Calculated properties

1. CH3CH2OH* + Cl* -> CH3CH2O* + HCl* on Mo (110): rev-vdW-DF2 (remark: this method missed its lab check) activation energy Ea (reference: reactants adsorbed separately) 1.29 eV
2. reaction Ru(C6H6)(tmm)* + O* → Ru(cyclo[CCHCHCHCHCH])(tmm)* + OH* on Ru(0001), tmm: trimethylenemethane: RPBE//rev-vdW-DF2 activation energy Ea (reference: reactants adsorbed separately) 1.56 eV